thortveitite-type cadmium pyrovanadate / r2SCAN / valence-band hole effective mass at an angle of 23° to the reciprocal axis c*: 1.1 m₀ / b-axis hole mass m_h,b: 3.7 m₀ / hole effective mass m_h* at 23° from [100]: 6.9 m₀